First-principles data

| Formula | Case | Functional | Remark | Slab energy in excess of the bulk crystal divided by the total area of both surfaces [J/m2] | E − E(bulk monoclinic P21/c) [meV per cation] | Absolute vacuum-level difference between the two surfaces [eV] |
|---|---|---|---|---|---|---|
| M-phase (P21/c) ZrO2 (-101) film with 3 layers of metal ions and vacuum on both sides | pristine surface | LDA on r2SCAN+rVV10 geometries | not checked against measurements; the film left that phase as it relaxed, and what it became depends on the search | 1.388 | 1021.8 | 0.00 |